DFT results

Calculations on an In atom (bonded to 6 O; 3.39 Å from the defect) at interstitial H (charge -1; as H on metal; nearest metals Ga at 1.7 Å, Ga at 1.8 Å, Ga at 2.5 Å, In at 2.8 Å and Ga at 3.2 Å) in a-InGaZnO$_4$ obtained at a quenching rate of 270 K ps⁻¹ with HSE06 on r2SCAN geometries (remark: such values missed their lab check, which had only other elements; a learned potential made the glass; usually not the lowest form at this charge; includes a lasting rearrangement of the glass) yield a ¹¹⁵In C_Q of -210 MHz.